We ran r2SCAN with HSE06 band edges on Sc on Sr's site in SrSc2S4 (Pnma) (in the growth that favours it most) (remark: further charges may be stable) and found that its formation energy for EF in the middle of the band gap is 0.48 eV.
We ran r2SCAN+rVV10 with HSE06 band edges on a Sn dopant on an In site in Ba3 In2 P4 (C2/c) and found that its (2−/−) level relative to the valence band maximum is 1.48 eV and its (2−/−) level's depth below the conduction band minimum is 0.34 eV.
We ran r²SCAN on Ba1 F6 Mg2(1 0 0) surface (P4/mmm) (outermost layer Mg₂F₄, subsurface BaF₂, from the bulk band edges) and found that its ionization potential is 8.37 eV.
When a C dopant on a P site in Be1 Mg1 P4 Sn2 (I4̄) is calculated with r2SCAN with HSE06 band edges (remark: further charges may be stable), the N_unpaired (q = 0) is 1 and the N_unpaired (q = -1) is 0.00.
We ran r²SCAN on the (010) surface of Ca2MgRuO6 (P21/c) (ending in O over O) and found that its direction-averaged surface stress (tensile positive) is -0.8 N/m.
We ran r²SCAN on Bi2 Cl1 O4 Tm1(0 0 1) surface (P4/mmm) (outermost layer a half-occupied layer of Cl, subsurface Bi, from the bulk band edges) (remark: 4f levels left out) and found that its ionization potential is 6.91 eV.
When interstitial O in Bi3Al5O12 (Ia-3d) (in the growth that favours it most) is calculated with r2SCAN with HSE06 band edges, the formation energy for EF in the middle of the band gap is 1.46 eV.
We ran r²SCAN on Hf1 Ir1 Mg1 Rh1(1 1 1) surface (F4̄3m) (outermost layer Mg, subsurface Ir) and found that its work function is 3.72 eV.